According to r2SCAN+D3(BJ), TaTi$_2$Se$_6$ (C2/m) has a shortest Ti–neighbor distance in the first coordination shell of 2.525 Å and a longest Ti–neighbour distance in the first coordination sphere of 2.588 Å.
According to r2SCAN, Hg$_2$Mn$_2$STe$_3$ (Pmmm) has a magnetization M of 1.23 μ_B/atom.
At the PBEsol level, Rb$_2$TlBr$_3$ (Immm) shows a harmonic average of the effective mass of holes over crystal directions of 0.997 m0, an isotropic shear modulus μ (Hill approximation) of 7.10 GPa, a Young's modulus E in the Hill approximation of 18.57 GPa, a Voigt-Reuss-Hill Poisson ratio ν$_{VRH}$ of 0.308 and a polycrystalline longitudinal elastic wave velocity v$_l$ of 2.402 km s⁻¹.
At the PBEsol level, ZrPdSi (Pnma) shows a bulk modulus B$_0$ of 177 GPa.